First-principles data

crystal & symmetry & system & method & remark & CBM effective mass [m0] \\
\hline
2H-PbI2 & P-3m1 & - & PBE+D3(BJ) & - & 0.32 \\
Hf$_{3}$S$_{4}$Se$_{2}$ & C2/m & - & r²SCAN+D3(BJ) & doubtful & 0.58 \\
ordered Cd$_{0.5}$Zn$_{0.5}$Cl$_{2}$ & C2/m & - & r²SCAN+D3(BJ) & - & 0.39 \\
Ga2TeSe & P3m1 & sheet, 2 layers & PBE+D3(BJ) & - & 0.15 \\
Al$_{3}$As$_{2}$P & I$\bar{4}$m2 & - & DFT (LDA) & doubtful & 0.33 \\
ordered Al$_{0.75}$Ga$_{0.25}$As & P$\bar{4}$3m & - & mBJ & - & 0.19 \\
ZrNBr & Pmmn & sheet, 1 layer & PBE+D3(BJ) & - & 0.32 \\
anti-K2NiF4-type Ca$_{4}$OSb$_{2}$ & - & - & DFT-r2SCAN & - & 0.24 \\